First-principles data

compound, space group, functional, ΔH_f [eV atom⁻¹]
YbBe₂N₂, "Fddd, No. 70", GGA-PBE, -0.94
Ba2ZrTiO6, P4mm, HSE, -3.32
TbBi₂O₄I, "P4/mmm, No. 123", GGA-PBE, -1.90
KIn2F7, Cmmm, GGA-PBEsol, -2.57